Calculated properties

Crystal & Symmetry & Case & Functional & Result \\
\hline
K2AgSb & Cmcm, No. 63 & - & HSE & computed direct band gap 1.95 eV \\
MnAs2O4 & P42/mbc, No. 135 & - & HSE & computed direct band gap 3.25 eV \\
Si3O4N2H2 & C2/c, No. 15 & - & HSE & computed direct band gap 6.90 eV \\
Si3PS & C2/m, No. 12 & - & HSE & computed direct band gap 1.34 eV \\
Ca3In2O6 & Cmcm, No. 63 & no spin & r²SCAN & computed direct band gap 3.02 eV \\
alpha-trigermanium tetranitride & - & - & r²SCAN & computed direct band gap 2.82 eV \\
TiTeF8 & P21, No. 4 & - & r2SCAN+rVV10 & computed direct band gap 4.59 eV \\
FeCl2F & Immm, No. 71 & - & r2SCAN+U+rVV10 & computed direct band gap 2.20 eV \\
Cs2Au2CdBi2 & C2/m, No. 12 & - & r2SCANh & computed direct band gap 2.25 eV; computed band-gap energy (incl. SOC) 1.66 eV; density ρ 6.09 g/cm³; ΔE vs. competing phases 33 meV/atom \\
strontium fluorotitanate & I4/m, No. 87 & - & HSE & computed direct band gap 7.17 eV \\
CsFeMoO5 & Pnna, No. 52 & - & HSE & computed direct band gap 4.17 eV \\
Ga2TeSe2 & Cc, No. 9 & - & HSE & computed direct band gap 1.33 eV \\